the gas-phase reaction GeEtCl3 → GeHCl3 + C2H4
functional: PBE0-D3(BJ)
remark: not checked against measurements
reaction enthalpy change, ΔH_rxn (298 K): 156.8 kJ mol⁻¹
reaction entropy at a temperature of 298 K and a pressure of 1 bar: 146 J/(mol K)

gas-phase reaction Al(CH3)3 + SiH(OSiH3)3 → AlH(CH3)2 + Si(CH3)(OSiH3)3, second reactant: a molecular model of a hydride; surface modeled: silica
functional: PBE0-D3(BJ)//ωB97X-D3(BJ)
remark: not checked against measurements
enthalpy change from reactants to products at 298 K: -15.3 kJ mol⁻¹

gas-phase reaction Ru(CH3)Cp(CO)2 → Ru(CH3)Cp(CO) + CO
functional: rev-vdW-DF2//PBE0-D3(BJ)
remark: the same calculation in ωB97M-V missed its lab check
molar enthalpy of reaction at 298 K: 224.9 kJ mol⁻¹

gas-phase reaction GaMe2Cl + H2O → GaMeCl(OH) + CH4
functional: ωB97M(2)//PBE0-D3(BJ)
remark: not checked against measurements
reaction enthalpy change, ΔH_rxn (298 K): -73.0 kJ mol⁻¹